DFT results

1. low-density a-InGaZnO4 (ρ = 5.24 g/cm³), O atom (bonded to 1 In and 2 Ga; 2.52 Å from the defect) at an O vacancy with one H 2.1 Å away (charge -1; as H on metal; the missing O was bonded to 2 Ga and 1 Zn; the metals nearest to the vacant site are Ga at 1.4 Å, Ga at 1.4 Å, Zn at 1.9 Å, Ga at 3.8 Å and In at 3.8 Å): DFT-r2SCAN (remark: not checked against measurements; a learned potential made the glass; metals trap two of the electrons, and in HSE06 such forms are almost never as stable as charge +1; without the cell's charged background, about 0.2 eV higher per unit of positive charge; with the core hole its sign may differ) initial-state chemical shift of the O 1s binding energy from its mean in the defect-free film -0.18 eV, defect-induced initial-state shift in the O 1s binding energy of the same atom -0.22 eV
2. amorphous In-Ga mixed oxide with a molar In-to-Ga ratio of 3:1, O atom (bonded to 4 In; 3.82 Å from the defect) at interstitial H (charge -1; as a hydroxyl; nearest metals In at 2.5 Å, In at 2.5 Å, In at 2.6 Å, In at 2.8 Å and In at 3.2 Å): DFT-r2SCAN (remark: not checked against measurements; a learned potential made the glass; metals trap two of the electrons, and in HSE06 such forms are almost never as stable as charge +1; includes a lasting rearrangement of the glass; without the cell's charged background, about 0.2 eV higher per unit of positive charge; with the core hole its sign may differ) initial-state chemical shift of the O 1s binding energy from its mean in the defect-free film -0.20 eV, defect-induced initial-state shift in the O 1s binding energy of the same atom -0.20 eV
3. amorphous Ga-Zn mixed oxide with a molar Ga-to-Zn ratio of 1:1, O atom (bonded to 1 Ga and 2 Zn; to 2 Ga and 2 Zn without the defect; 2.98 Å from the defect) at an O vacancy holding two H (charge +2; as one H on metal and a hydroxyl; the missing O was bonded to 2 Ga and 1 Zn; nearest metals Ga at 1.9 Å, Ga at 1.9 Å, Ga at 3.5 Å, Zn at 3.8 Å and Ga at 3.8 Å): DFT-r2SCAN (remark: not checked against measurements; a learned potential made the glass; includes a lasting rearrangement of the glass; without the cell's charged background, about 0.2 eV higher per unit of positive charge; with the core hole its sign may differ) initial-state chemical shift of the O 1s binding energy from its mean in the defect-free film 0.44 eV, defect-induced initial-state shift in the O 1s binding energy of the same atom -0.11 eV
4. amorphous 3:1:1 indium-gallium-zinc oxide, O atom (bonded to 2 In, 1 Ga and 1 Zn; 4.00 Å from the defect) at interstitial H (charge -1; as H on metal; nearest metals In at 1.9 Å, In at 2.0 Å, Zn at 2.7 Å, Ga at 2.9 Å and In at 3.4 Å): DFT-r2SCAN (remark: not checked against measurements; a learned potential made the glass; usually not the lowest form at this charge; without the cell's charged background, about 0.2 eV higher per unit of positive charge; with the core hole its sign may differ) initial-state chemical shift of the O 1s binding energy from its mean in the defect-free film 0.30 eV, defect-induced initial-state shift in the O 1s binding energy of the same atom -0.08 eV
5. amorphous Ga-Zn mixed oxide with a molar Ga-to-Zn ratio of 2:1, O atom (bonded to 2 Ga and 1 Zn; 3.38 Å from the defect) at interstitial H (charge -1; as H on metal; nearest metals Ga at 1.5 Å, Ga at 3.3 Å, Zn at 3.3 Å, Ga at 3.3 Å and Ga at 3.4 Å): DFT-r2SCAN (remark: not checked against measurements; a learned potential made the glass; usually not the lowest form at this charge; includes a lasting rearrangement of the glass; without the cell's charged background, about 0.2 eV higher per unit of positive charge; with the core hole its sign may differ) initial-state chemical shift of the O 1s binding energy from its mean in the defect-free film 0.32 eV, defect-induced initial-state shift in the O 1s binding energy of the same atom -0.02 eV
6. amorphous Ga-Zn mixed oxide with a molar Ga-to-Zn ratio of 1:2, O atom (bonded to 4 Zn; 3.56 Å from the defect) at interstitial H (charge -1; as a hydroxyl; nearest metals Zn at 2.4 Å, Zn at 2.5 Å, Ga at 2.6 Å, Zn at 2.7 Å and Ga at 3.2 Å): DFT-r2SCAN (remark: not checked against measurements; a learned potential made the glass; the structure isn't a minimum in HSE06; metals trap two of the electrons, and in HSE06 such forms are almost never as stable as charge +1; includes a lasting rearrangement of the glass; without the cell's charged background, about 0.2 eV higher per unit of positive charge; with the core hole its sign may differ) initial-state chemical shift of the O 1s binding energy from its mean in the defect-free film -0.08 eV, defect-induced initial-state shift in the O 1s binding energy of the same atom 0.51 eV
7. amorphous 3:2:1 indium-gallium-zinc oxide, O atom (bonded to 2 In and 1 Ga; 3.76 Å from the defect) at interstitial H (charge +1; as a hydroxyl; nearest metals Zn at 2.3 Å, In at 2.4 Å, In at 2.6 Å, In at 2.7 Å and In at 3.5 Å): DFT-r2SCAN (remark: not checked against measurements; a learned potential made the glass; without the cell's charged background, about 0.2 eV higher per unit of positive charge; with the core hole its sign may differ) initial-state chemical shift of the O 1s binding energy from its mean in the defect-free film 0.17 eV, defect-induced initial-state shift in the O 1s binding energy of the same atom 0.13 eV
8. amorphous In-Zn mixed oxide with a molar In-to-Zn ratio of 1:3, O atom (bonded to 1 In and 3 Zn; 2.95 Å from the defect) at an O vacancy with one H 3.7 Å away (charge -1; as H on metal; the missing O was bonded to 4 Zn; the metals nearest to the vacant site are Zn at 1.3 Å, Zn at 1.7 Å, Zn at 1.7 Å, Zn at 2.8 Å and In at 3.3 Å): DFT-r2SCAN (remark: not checked against measurements; a learned potential made the glass; it may ionize in a larger cell; metals trap two of the electrons, and in HSE06 such forms are almost never as stable as charge +1; includes a lasting rearrangement of the glass; without the cell's charged background, about 0.2 eV higher per unit of positive charge; with the core hole its sign may differ) initial-state chemical shift of the O 1s binding energy from its mean in the defect-free film -0.01 eV, defect-induced initial-state shift in the O 1s binding energy of the same atom -0.28 eV